Calculated properties

At the r²SCAN level, tungsten impurity at the CSL Σ5 (210)[001] symmetric tilt boundary in fcc copper (one impurity atom per 0.86 nm²) (remark: only its sign was checked against measurements) shows a Rice-Wang embrittlement energy per solute atom, signed negative for embrittlers and positive for cohesion enhancers, solute not redistributed after cleavage of 1.60 eV and a change in work of separation per unit area (solute left in its as-cleaved position) of 0.30 J m-2.
At the RPBE level, Ti segregant at the coincidence interface between Cu(111) and β-Si$_{3}$N$_{4}$(0001) (Γ = 1/0.50 atoms/nm², 9:1 interface supercell, twisted by 0°, Si$_{3}$N$_{4}$ lattice strained -0.3% and -0.3%) (remark: the same calculation in r2SCAN missed its lab check; an idealized interface, with no sites tried inside the Si3N4; the conductor would break within itself first; the fracture surfaces are metastable) shows a Rice-Wang ΔW$_{sep}$ per solute, solute retained on the cleaved Cu surface (< 0 embrittling) of 0.87 eV.
According to r²SCAN, H solute at the CSL-matched Ir(111)‖Ti(0001) interface (A = 1.02 nm² per solute, coincidence lattice of 16:13 surface meshes, azimuthal rotation 13.9°, Ti strained by 2.7% and 2.7%) (remark: this method missed its lab check; an idealized interface, with no sites tried inside the Ti; the interface's composition is only metastable; a lower structure may exist; the conductor would break within itself first) has a Rice-Wang ΔW$_{sep}$ per solute, solute retained on the cleaved Ti surface (< 0 embrittling) of -0.32 eV and a solute-induced change in work of separation, with the solute on the Ti side after fracture of -0.05 J m-2.
At the PBEsol level, interstitial N at the (211) twin grain boundary in C11b MoSi$_{2}$ (one impurity atom per 0.85 nm²) (remark: not checked against measurements) shows a ΔW$_{sep}$ per solute atom (Rice-Wang), solute at the most stable site of either fracture surface, negative for embrittlement of -1.64 eV.